Calculated properties

Q: What does r2SCAN give for AlPt₂Mg in P4/mmm?
A: The V/N is 14.8 Å3/atom.

Task: estimate the r2SCAN result for Mo₅As₄ in I4/m.
Answer: V/N 16.9 Å3/atom

Q: What does r2SCAN+rVV10 give for a CuLi₃Rb₄Se₂S₂(001) slab in P4̄m2?
A: The ionisation energy I at the semilocal level is 1.69 eV and the semi-local DFT electron affinity (EA) is -0.26 eV.

Q: What does r2SCAN give for the (101) surface of TiFe2Co2Ni in P4/nmm?
A: The E_vac − E_F is 4.04 eV.

Task: estimate the r2SCAN result for Ta₂Al₂FeMn₃N₈ in Pc.
Answer: enthalpy of formation -0.97 eV/atom

Q: What does r2SCAN give for the (101̄0) surface of Nd₂O₃ (neodymium(III) oxide) in R3̄c?
A: The surface energy is 1.19 J/m^2.

Task: estimate the r2SCAN result for AgPd7S8 in P2/m.
Answer: V/N 17.6 Å3/atom

Q: What does r2SCAN give for ScMn2B4 in Immm?
A: The volumetric mass density is 5.11 g/cm^3, the energy above the convex hull of competing phases is 62 meV per atom, the atomisation energy per atom is 5.61 eV/atom and the density of states at the Fermi energy is 0.28 per eV per atom.